DFT results

Crystal  Case  Method  Remark  Segregation energy at the preferred site with respect to the substitutional position in bulk Mo (negative = exothermic) [eV]
Bi-doped Σ13 (431)[1̄11] symmetric tilt grain boundary in bcc Mo  1 solute atom per 1.01 nm²  DFT (PBEsol)  the same calculation in r2SCAN missed its lab check  -1.33
interfacial Y at coincident Mo(001)/TiN(001)  one impurity atom per 0.79 nm², near-coincidence match of 8:9 surface cells, in-plane rotation 45°, misfit accommodated by straining TiN -0.7% and -0.7%  DFT (r2SCAN)  not checked against measurements; an idealized interface, with no sites tried inside the TiN  -2.63
Cu at the coincidence interface of Mo(110) with two sheets of graphene  one solute atom per 1.12 nm², matched at 16:22 surface cells, rotated by 6.2°, graphene strained by -0.1% and -2.6%  r²SCAN+rVV10  not checked against measurements; an idealized interface, with no sites tried inside the graphene  -1.00